formula & functional & d-band centre [eV] \\
\hline
+1.5% strained Pd$_3$Cu/Rh/Pt(111) surface & PBE & -1.98 \\